Calculated properties

compound; symmetry; system; method; remark; result; measured
wurtzite InP; P63mc; (10-10) surface, 14.5 Å film; PBEsol; -; electron affinity 4.4 eV; InP (F-43m): electron affinity = 4.48 eV
Co2Cu2Al; Imm2; (110) face, 4.1 Å slab; PET-OMat-S (machine-learned potential); -; surface energy 1.5 J/m2; -
ScYO3; C2/m; V_Y^0, pure-element reservoirs, 30-atom supercell; MACE-MPA-0 (machine-learned potential); -; formation energy 11.8 eV; -
Ti2ZrCN2; I4/mmm; Fe_Ti, 1/10 substitution; PBEsol; -; substitution energy 3.9 eV; -
wurtzite AlP; P63mc; (10-10) surface, 13.3 Å film; PBE+D3(BJ); -; computed smallest direct gap 1.930 eV; bulk AlP (zincblende, F-43m): smallest direct gap = 3.63 eV (at zone centre, extrapolated to 0 K)
Hf5Zr2N7; Immm; -; LDA; -; formation energy -2.2 eV/atom; -
BaTiO3; Pm; V_Ba^0, pure-element reservoirs, 30-atom supercell; PET-OMat-S+D3(BJ) (machine-learned potential); -; formation energy 9.0 eV; -
MnBi2Se4; P-1; V_Se^0 (site 3 of 4), periodic cell with 28 atoms; LDA+U; not the ground state; "net spin moment of the cell 20 μB; largest spin moment on one atom 4.453 μB"; -
Li4CaB2O6; Pnnm; -; MACE-MPA-0+D3(BJ) (machine-learned potential); -; volume 10 Å³/atom; -
SnSi5C6; P3m1; N_C (site 3 of 6), 16.7% N-doped; LDA (VWN); -; computed gap between filled and empty levels 0.000 eV; -
AuIn2Sn2; Fmm2; -; PBEsol; -; "lattice constant a 4.722 Å; lattice constant b 4.732 Å; lattice constant c 21.37 Å; density 9.240 g/cm³; mean distance to the nearest neighbour 3.109 Å; mean distance from Sn to its 12 nearest neighbours 3.286 Å"; -
Mg2CdZn3O6; P3m1; F substituting for O (site 5 of 6), 1 in 18; LDA; doubtful; "net spin moment of the cell 0.000 μB; largest spin moment on one atom 0.000 μB"; -
TiSiC2; R3m; (11-20) face, 9.6 Å slab; PET-MAD-S 1.6 (machine-learned potential); -; surface energy 2.1 J/m2; -
NiFe; R-3m; Zn_Ni, 1/16 substitution; PBEsol; -; substitution energy 0.0 eV; -
β-Si3N4; -; -; HSE06; -; "computed widest gap near the Fermi level 5.788 eV; computed gap between filled and empty levels 5.788 eV"; Si3N4 (amorphous): band gap = 5.0 eV (stoichiometric)
K2SbNbO6; Pmm2; Sr_K, 1/8 substitution; r2SCAN+D3(BJ)-ATM+SOC; doubtful: it includes the strain energy of another functional's geometry; substitution energy -2.7 eV; -